DFT results

Calculations on a H dopant on an O site (next to 1 Ge and 2 Si) in ordered Ge₀.₅Si₀.₅O₂ (Cmmm) (substitution level 1/16) with r²SCAN yield a calculated widest DOS gap near the Fermi level E_F of 3.334 eV and a calculated HOMO-LUMO gap of 0.000 eV. With HSEsol, we obtain for a neutral Pt monovacancy in Sc₃Ru₂Pt (P3̄m1) (cell size N_atoms = 36) a DOS within ~0.4 eV of E_F of 0.396 states/eV per atom.